DFT results

Calculations on thiophene adsorbed on Mo(110), with half a layer of O in threefold hollows (2×1) (0.89 intact molecules per nm²) with r2SCAN+rVV10 (remark: not checked against measurements) yield an energy of adsorption, negative when adsorption is favorable of -0.86 eV.
Calculations on trisilylamine adsorbed on a free monolayer of h-BN (0.74 intact molecules per nm²) with ωB97M-V//r2SCAN+rVV10 (remark: not checked against measurements) yield an energy of adsorption, negative when adsorption is favorable of -0.61 eV.
With vdW-DF2, we obtain for BCl₃ on clean Ru(0001) (0.99 intact molecules per nm²) (remark: the same calculation in r2SCAN+rVV10 missed its lab check; at best metastable, as a reacted form is lower in r2SCAN+rVV10) an energy of adsorption, negative when adsorption is favorable of -0.63 eV.
With r2SCAN+rVV10, we obtain for SiH4 adsorbed on hydroxylated α-Al2O3(0001), with 15.3 bridging OH per nm² (coverage 0.73 per nm², intact) (remark: not checked against measurements) an energy of adsorption, negative when adsorption is favorable of -0.30 eV.
With ωB97M-V//r2SCAN+rVV10, we obtain for CHF3 adsorbed on dried amorphous SiO2, with strained, exposed Si and 1.4 free OH per nm² (coverage 0.69 per nm², intact) (remark: the same calculation in r2SCAN+rVV10 missed its lab check; one small patch, and a learned potential made the glass; the surface is metastable, as it has a lower form) an energy of adsorption, negative when adsorption is favorable of -0.44 eV.
With rev-vdW-DF2, we obtain for AlH(CH3)F adsorbed on Al-terminated RuAl(100) (remark: this method missed its lab check) an Ead (negative = bound) of -2.35 eV and a formation energy w.r.t. Al(s) + CH₄(g) + HF(g) + H₂(g) of -2.63 eV.
With rev-vdW-DF2, we obtain for H2 adsorbed on Al/Ni-terminated NiAl(110) precovered with 8.5 O per nm² (0.94 nm² cell) (remark: this method missed its lab check on clean surfaces) an Ead (negative = bound) of -0.08 eV and an adsorption energy difference from the bare surface (positive if weaker) of -0.04 eV.
Calculations on H₂S on non-crystalline HfO₂ with 6.7 F per nm² (0.84 intact molecules per nm²) with RPA@PBEsol//r2SCAN+rVV10 (remark: not checked against measurements; one small patch, and a learned potential made the glass; the surface is metastable, as it has a lower form) yield an energy of adsorption, negative when adsorption is favorable of -0.78 eV.
Calculations on C2H4 adsorbed on Ir(111) precovered with 7.8 CH per nm² (1.03 nm² cell) with RPBE//rev-vdW-DF2 (remark: the same calculation in rev-vdW-DF2 missed its lab check on clean surfaces) yield an Ead (negative = bound) of 0.05 eV and an adsorption energy difference from the bare surface (positive if weaker) of 0.66 eV.
With r2SCAN+rVV10, we obtain for C2H4 adsorbed on Si(100)-(2×1), with one NH2 and one H on each dimer, and every NH2 on the same side of the row (coverage 0.85 per nm², intact) (remark: not checked against measurements; at best metastable, as a reacted form is lower in r2SCAN+rVV10) an energy of adsorption, negative when adsorption is favorable of -0.21 eV.
Calculations on Si(OMe)4 adsorbed on bare Cu(111) (coverage 1.14 per nm², intact) with r2SCAN+rVV10 (remark: this method missed its lab check) yield an energy of adsorption, negative when adsorption is favorable of -1.05 eV.
With RPBE-D3//r2SCAN+rVV10, we obtain for RuCp2 adsorbed on bare Si0.5Ge0.5(100), with buckled dimers (p(2×2)) (0.82 intact molecules per nm²) (remark: the same calculation in r2SCAN+rVV10 missed its lab check; partly dissociated, with a bond stretched by over 18%; one random arrangement of the alloy) an energy of adsorption, negative when adsorption is favorable of -1.24 eV.
With rev-vdW-DF2, we obtain for atomic I adsorbed on Si-terminated CoSi2(111) precovered with 6.3 I per nm² (cell cross-section 1.12 nm^2) (remark: this method missed its lab check on clean surfaces) an Ead (negative = bound) of -1.90 eV and an adsorption energy difference from the bare surface (positive if weaker) of 0.61 eV.
Calculations on H2O adsorbed on Si-terminated C49-TiSi2(021) (axes a < c < b) with RPBE//rev-vdW-DF2 (remark: the same calculation in rev-vdW-DF2 missed its lab check) yield an Ead (negative = bound) of 0.00 eV.
Calculations on NiCl₂ adsorbed on the Si-terminated NiSi₂(111) surface with r2SCAN+rVV10//rev-vdW-DF2 (remark: the same calculation in rev-vdW-DF2 missed its lab check) yield an Ead (negative = bound) of -2.77 eV and a formation energy, ΔE_form, using solid Ni, HCl gas and H₂ gas as references of -1.69 eV.
Calculations on Ru(EtCp)2 adsorbed on bare Ge(100), with buckled dimers (p(2×2)) (0.78 intact molecules per nm²) with r2SCAN+rVV10 (remark: this method missed its lab check) yield an energy of adsorption, negative when adsorption is favorable of -1.15 eV.
Calculations on SiMe3(NHSiMe3) adsorbed on hydroxylated bixbyite Y2O3(111), with 3.1 bridging OH per nm² (coverage 0.52 per nm², intact) with HSE06-D3//r2SCAN+rVV10 (remark: not checked against measurements) yield an energy of adsorption, negative when adsorption is favorable of -1.29 eV.
Calculations on AlMe2Cl adsorbed on GaAs(110), with one OH on each top Ga and one H on each top As (coverage 0.74 per nm², intact) with ωB97M-V//r2SCAN+rVV10 (remark: not checked against measurements; counts from the monomer, though the vapour can be largely dimers; the surface is metastable, as it has a lower form; at best metastable, as a reacted form is lower in r2SCAN+rVV10) yield an energy of adsorption, negative when adsorption is favorable of -1.93 eV.
Calculations on AlCl₃ adsorbed on a β-Si₃N₄(0001) surface terminated with 6.0 OH nm⁻² and 6.0 NH nm⁻² (0.67 intact molecules per nm²) with HSE06-D3//r2SCAN+rVV10 (remark: not checked against measurements; counts from the monomer, though the vapour can be largely dimers; the surface is metastable, as it has a lower form; a bond of the surface opens) yield an energy of adsorption, negative when adsorption is favorable of -2.30 eV.
Calculations on SiFI₃/NiSi(111) with mixed Ni/Si termination with optB88-vdW//rev-vdW-DF2 (remark: the same calculation in rev-vdW-DF2 missed its lab check) yield an Ead (negative = bound) of -0.83 eV and a ΔEf [HF(g)/SiH₄(g)/HI(g)/H₂(g) reference] of -4.11 eV.
Calculations on atomic Cl on Ni(111) with optB88-vdW//rev-vdW-DF2 (remark: the same calculation in rev-vdW-DF2 missed its lab check) yield an Ead (negative = bound) of -3.60 eV and a reaction energy of formation from gaseous HCl and gaseous H₂ of -1.40 eV.
With rev-vdW-DF2, we obtain for HexSH adsorbed on bare TiN(100) (coverage 0.86 per nm², intact) (remark: the same calculation in r2SCAN+rVV10 missed its lab check) an energy of adsorption, negative when adsorption is favorable of -1.13 eV.
With RPBE, we obtain for CO adsorbed on bare W(110) (coverage 0.88 per nm², intact) (remark: the same calculation in r2SCAN+rVV10 missed its lab check) an energy of adsorption, negative when adsorption is favorable of -1.57 eV.
Calculations on HF adsorbed on the Si-terminated TaSi₂(101̄2) surface with rev-vdW-DF2 (remark: this method missed its lab check) yield an Ead (negative = bound) of -0.22 eV.